a-HfO2 with an OH site density of 6.7 sites/nm², reaction O-H* + HfCp(NMe2)3 → O-Hf(C5H5)(NMe2)2* + HNMe2 (HfCp(NMe2)3 = (cyclopentadienyl)tris(dimethylamido)hafnium) at a full inhibitor layer of 1-hexyne (bound by BuCCH + OH* → C6H9* + H2O; 5.0 per nm²), less one molecule per cell,, cell footprint 1.19 nm², gas pressure set to 10 Pa by transition-state theory on r²SCAN+rVV10 (remark: not checked against measurements; from a constrained structure, not a true saddle; one patch of a glass that a learned potential made; with estimated vibrations) => Arrhenius activation energy of the reaction from the adsorbed state (250 °C) 3.45 eV, log10 of the prefactor of the reaction from the adsorbed state in s⁻¹ (250 °C) 8.1, log10 of the rate constant of the reaction from the adsorbed state in s⁻¹ (250 °C) -25.1, log10 of the reaction probability per collision (250 °C) -36.9
bare Ru(0001), reaction Co(CO)3(NO) → Co(CO)2(NO)* + CO* at a full inhibitor layer of (dimethylamino)trimethylsilane (bound by SiMe3(NMe2) → SiC5H14N* + ½ H2; 1.9 per nm²), less one molecule per cell,, 1.57 nm² cell by r²SCAN+rVV10 (remark: not checked against measurements; an unconfirmed saddle) => transition-state energy (relative to the separated reactants) -4.30 eV, shift of the transition-state energy by the inhibitor (inhibited less uninhibited surface, each at its best site) -0.41 eV
W(110) (clean surface), reaction MoO2Cl2 → MoO2Cl* + Cl* at a full inhibitor layer of butanethiol (bound by BuSH → C4H9S* + ½ H2; 6.1 per nm²), cell footprint 1.48 nm², gas pressure set to 10 Pa by transition-state theory on r²SCAN+rVV10 (remark: not checked against measurements; from a constrained structure, not a true saddle; the adsorbed precursor is ionized, so this holds only at about one per cell; the inhibitors move aside, over an unknown barrier; the top may be a constrained point on the way into the layer; with estimated vibrations) => log10 of the prefactor of the reaction from the adsorbed state in s⁻¹ (400 °C) 12.2, log10 of the rate constant of the reaction from the adsorbed state in s⁻¹ (400 °C) -5.6
a-SiO2 with an OH site density of 4.1 sites/nm², reaction C7H5O2* + H* → PhCOOH at a full inhibitor layer of benzoic acid (bound by PhCOOH + OH* → C7H5O2* + H2O; 3.4 per nm²), 1.45 nm² supercell by r²SCAN+rVV10 (remark: one patch of a glass that a learned potential made; the slab has a lower form) => length of the new O-Si bond in the product 1.65 Å
TiN(111), with a full layer of F in the places of the next N, reaction F* + Hf(NEtMe)4 → NEtMe* + HfF(NEtMe)3 (Hf(NEtMe)4 = tetrakis(ethylmethylamido)hafnium), 0.93 nm² cell, gas at 10 Pa by transition-state theory on rev-vdW-DF2//r²SCAN+rVV10 (remark: this method missed its lab check on sticking probabilities; a higher saddle may lie on the way; a structure isn't fully relaxed; crowded by its periodic images) => log10 of the net rate per site in s⁻¹, ignoring competing reactions (150 °C) -22.7, log10 of the net rate per site in s⁻¹, ignoring competing reactions (250 °C) -19.5, log10 of the net rate per site in s⁻¹, ignoring competing reactions (350 °C) -17.3, log10 of the net rate per site in s⁻¹, ignoring competing reactions (450 °C) -15.6
OH- and NH-terminated β-Si3N4(0001) (6.0 OH/nm², 6.0 NH/nm²), reaction O-[C4H12NSi]* + MoCl5 → O-MoCl4* + [C4H12NSi]Cl at a full inhibitor layer of bis(dimethylamino)dimethylsilane (bound by SiMe2(NMe2)2 + H* → SiC4H12N* + C2H7N; 2.0 per nm²), 1.50 nm² supercell by r²SCAN+rVV10 (remark: an unconfirmed saddle; the slab has a lower form) => reacting Si-Cl distance at the transition state 2.29 Å, reacting Mo-O distance at the transition state 2.28 Å, reacting Si-O distance at the transition state 2.28 Å, reacting Mo-Cl distance at the transition state 2.54 Å
bare Cu(111), reaction [C4H9S]* + Ta(NtBu)(NMe2)3 → NMe2* + [C4H9S]Ta(NtBu)(NMe2)2 (Ta(NtBu)(NMe2)3 = (tert-butylimido)tris(dimethylamido)tantalum) at a full inhibitor layer of butanethiol (bound by BuSH → C4H9S* + ½ H2; 6.1 per nm²), 1.48 nm² cell, gas at 10 Pa by transition-state theory on rev-vdW-DF2//r²SCAN+rVV10 (remark: not checked against measurements; a surface atom is drawn up, over an unknown barrier; an inhibitor lifts off the surface, over an unknown barrier; from a constrained structure, not a true saddle; with estimated vibrations) => Arrhenius activation energy of the reaction from the adsorbed state (250 °C) 2.91 eV, log10 of the rate constant of the reaction from the adsorbed state in s⁻¹ (250 °C) -17.6, log10 of the reaction probability per collision (250 °C) -33.4